Simulation summary

ordered Si0.5Sn0.5 (P4_122), [100]–[001] shear strain: +5.4%; DFT (PBEsol); calculated electronic band gap 0.00 eV